First-principles data

Formula & Symmetry & Functional & Remark & Magnetization M [μ_B/atom] \\
\hline
ZnHgS$_{2}$ & No. 33 & r2SCAN+rVV10 & - & 0.00 \\
Zr$_{2}$CaCN$_{2}$ & No. 164 & r2SCAN meta-GGA & - & 0.00 \\
Tl5Si2 & Cmmm & r2SCAN meta-GGA & - & 0.00 \\
W$_{2}$O$_{3}$ & No. 167 & r2SCAN meta-GGA & - & 0.00 \\
CeKCl$_{3}$ & No. 62 & r2SCAN+U & the magnetic order is undecided & 0.40 \\
Bi$_{2}$AlO$_{5}$ & C2/c, no. 15 & r2SCAN+rVV10 & - & 0.00 \\
Cu5O4F & P2/c & r2SCAN meta-GGA & - & 0.00 \\
Nb8Si & P4bm & r2SCAN meta-GGA & - & 0.00 \\